{"formula": "Zn2PCl", "case": "sheet", "xc": "DFT (PBEsol)", "remark": "doubtful", "ionization potential [eV]": 4.08}
{"formula": "rhombohedral hafnium zirconium selenide Hf2ZrSe6", "sg": "R-3, rhombohedral", "case": "2D sheet, 2 layers", "xc": "WC", "ionization potential [eV]": 5.46}